DFT results

formula, case, method, remark, Gibbs energy rise at 25 °C (between the two points that set ωB97M-V's barrier) [kJ/mol]
rupture of the Y–O linkage of Y(OH)₂(H₂O)–OSi(OH)₃ (a molecular model of yttrium silicate) on reaction with HF in water, "plus 3 explicit H2O, etchant conc. 1 M, route beginning with attachment of the incoming group to the metal", B3LYP-D4/C-PCM, "this method missed its lab check; the metal has fewer neighbors than in many solids, so may react far more easily than its film; the metal may hold too few waters; ωB97M-V's barriers on metals are below measured ones; forms with a further bridge, which can be much lower, were left out", 35.2
"aqueous oxidation of the SiH-Si back bond at a corner site of an H-capped Si10 cluster modelling silicon (111), by H₂O₂ with HF", "3 additional explicit water molecules, 1 M preassociated etchant, single-step oxidation", B3LYP-D4/C-PCM, this method missed its lab check, 129.9